First-principles data

When Sr5Pb3F [Fmmm] is calculated with r2SCAN, the density of states within about 0.4 eV of the Fermi energy is 0.567 states/eV per atom.
When the (101) face of Fe4 Ni1 Pt5 [P4/mmm] (d_slab = 10.6 Å) is calculated with HISS (remark: doubtful: the cells may be in different spin or electronic states, so their differences needn't come from the stated change), the magnetic moment per atom is 1.63 Bohr magnetons per atom.
We ran r2SCAN on an Au dopant on a Cu site (AuCu) in Co2 Cu3 Ti3 [P-62m] (substitution level 1/9) and found that its ΔE_sub is -0.74 eV.
We ran PBEsol on neutral As on the Rh site (AsRh) (12-fold site) in As4 Rh6 Sr1 [P-6m2] (33-atom cell, μ_i = μ_i(pure element)) and found that its E_form is 2.36 eV.
When a neutral Ge vacancy (VGe) (next to 4 Sn) in Ge1 Sn1 [P-4m2] (32-atom simulation cell) is calculated with r2SCAN+rVV10, the density of states within about 0.4 eV of the Fermi energy is 0.208 states/eV per atom.
We ran PBEsol on a Cu dopant on a Ni site (CuNi) (site 1 of 8) in Co4 Fe3 Mn1 Ni8 [Pmm2] (6.25% Cu doping) and found that its cell parameter a is 3.483 Å, its cell parameter along the b axis is 3.529 Å, its cell parameter along the c axis is 13.89 Å, its ⟨d⟩ from the doped site to its 12 NNs is 2.491 Å and its change in average atomic volume is 0.234 %.
When neutral Zn on the Sc site (ZnSc) (8-fold site) in Ga1 Pt1 Sc4 Zn2 [R-3m] (32-atom cell, μ_i = μ_i(pure element)) is calculated with PET-OMAD-S (machine-learned potential), the E_form is 0.95 eV.
When a Sn dopant on a Ta site (SnTa) (3-fold site) in Ba5 O15 Ta4 [P-3m1] (substitution level 1/4) is calculated with r2SCAN+D3(BJ), the ΔE_sub is 7.43 eV.
When the (100) face of Cd1 Se1 Te2 Zn2 [I-4m2] (d_slab = 6.4 Å) is calculated with r2SCAN, the conduction band minimum below the vacuum level is 3.73 eV.
When a Mn dopant on a Fe site (MnFe) (next to 8 Fe and 4 Ge) in Fe6 Ge1 Si1 [P4/mmm] (substitution level 1/24) is calculated with OFR2, the density of states within about 0.4 eV of the Fermi energy is 0.678 states/eV per atom, the spin polarization P close to the Fermi level is -38.82 %, the net μ_spin per cell is 51.31 Bohr magnetons and the maximum site-projected spin moment is 2.512 Bohr magnetons.
We ran LDA on a S dopant on a Se site (SSe) in Se1 Sn3 Te2 [P-3m1] (substitution level 1/4) (remark: doubtful: it includes the strain energy of another functional's geometry) and found that its ΔE_sub is 0.14 eV.
When a freestanding sheet of H1 S2 Ta1 [R3m] (4-layer) is calculated with SCAN (remark: doubtful), the conduction band minimum below the vacuum level is 4.16 eV.
We ran PBEsol+DMFT on the (001) face of Ba2 Cu1 O4 [I4/mmm] (d_slab = 6.4 Å) and found that its maximum PM-phase persistent d-shell moment is 0.059 Bohr magnetons, its largest instantaneous d-shell magnetic moment is 0.886 Bohr magnetons and its QP mass enhancement is 1.072.
When a neutral Cs vacancy (VCs) in Cl4 Cs2 O2 U1 [C2/m] (36-atom cell, μ_i = μ_i(pure element)) is calculated with SevenNet-l3i5+D3(BJ) (machine-learned potential), the E_form is 4.50 eV.
When neutral Ca on the Hf site (CaHf) in Al2 Ca1 Cu4 Hf1 [P-6m2] (32-atom cell, μ_i = μ_i(pure element)) is calculated with r2SCAN, the E_form is 1.07 eV.
When Sb substituting for Bi in BiCrO3 [Pnma] (1 in 8) is calculated with HSE06 (remark: not the ground state), the net μ_spin per cell is 24 Bohr magnetons and the maximum site-projected spin moment is 2.597 Bohr magnetons.
We ran r2SCAN on neutral Mg on the Zn site (MgZn) (site 1 of 2) in Cd1 Mg1 O6 Zn4 [P3] (36-atom cell, μ_i = μ_i(pure element)) and found that its E_form is -2.47 eV.
When Ag1 Ir1 Ni5 Pt1 [I2_12_12_1] is calculated with r2SCAN, the calculated bandgap is 0.00 eV.
When Co3Pt2NiSi3 [P3m1] is calculated with PBEsol, the density of states within about 0.4 eV of the Fermi energy is 0.776 states/eV per atom.
We ran HSE06 on a neutral Mn vacancy (VMn) in Ca2 Mn1 Rh3 [R-3m] (36-atom cell, μ_i = μ_i(pure element)) (remark: doubtful: it includes the strain energy of another functional's geometry) and found that its E_form is 1.88 eV.
When the (100) surface of Sc5Bi [Cmmm] (8.9 Å film) is calculated with LDA, the density of states within about 0.2 eV of the Fermi energy is 1.802 states/eV per atom.
When the (010) face of Ba1 Ca1 Zn1 [C2/m] (d_slab = 4.4 Å) is calculated with LDA, the density of states within about 0.2 eV of the Fermi energy is 0.917 states/eV per atom.
When a freestanding sheet of Ge1 Sn1 Te2 [Pmc2_1] (3-layer) is calculated with r2SCAN+rVV10, the cleavage energy E_cl is 0.52 J/m2.
We ran r2SCAN on the (100) face of Al1 Cu1 Ni2 [I-4m2] (d_slab = 7.1 Å) and found that its workfunction is 4.65 eV.
We ran r2SCAN on a freestanding sheet of Mo1 Nb1 Se4 and found that its workfunction is 5.64 eV.
We ran PBEsol on the (010) face of Ga1 In4 P1 Sb4 [Cm] (d_slab = 8.9 Å) and found that its calculated bandgap is 0.82 eV.
We ran r2SCAN on a (001)-oriented film of Hf1 Si1 Ta1 (ca. 7 Å thick, in the ordered crystal's own setting, outermost Hf sites occupied by Nb) and found that its density of states within about 0.2 eV of the Fermi energy is 0.485 states/eV per atom.
When neutral N on the C site (NC) in C6 Co1 Cs2 Li1 N6 [Fm-3m] (32-atom cell, μ_i = μ_i(pure element)) is calculated with HSE06 (remark: doubtful: it includes the strain energy of another functional's geometry), the E_form is 0.16 eV.
When the (110) face of Al1 In1 N4 Sc2 [P4/mmm] (d_slab = 11.1 Å) is calculated with HSE12, the E_vac − E_VBM is 4.59 eV.
When the (100) face of Au1 In2 Pd8 [C2/m] (d_slab = 13.4 Å) is calculated with PBEsol, the workfunction is 4.51 eV.
We ran vdW-DF-C09 on a sheet of TiSnSe4 [C2/m] (4 layers) and found that its density of states within about 0.2 eV of the Fermi energy is 0.332 states/eV per atom.
When Zn2HfO4 [Imma] is calculated with r2SCAN, the cell parameter a is 5.986 Å, the cell parameter along the b axis is 6.266 Å and the cell parameter along the c axis is 8.745 Å.